Simulation summary

When a neutral H interstitial in Ba2LaTi2O7 (space group I4/mmm) (24-atom cell) is calculated with MVS, the density of states within about 0.4 eV of the Fermi energy is 0.153 states/eV per atom.
We ran HSE06 on a Nb(Ta) center in In₂TaTi₃C₂ (space group P3m1) (1 out of 4) and found that its density of states within about 0.4 eV of the Fermi energy is 0.266 states/eV per atom.
We ran rVV10 on Al₂CuNi (space group Fm3̄m) and found that its density of states within about 0.4 eV of the Fermi energy is 0.239 states/eV per atom.
When Al₂Pt₇Ca₃ (space group C2/m) is calculated with r²SCAN+SOC, the density of states within about 0.4 eV of the Fermi energy is 0.418 states/eV per atom.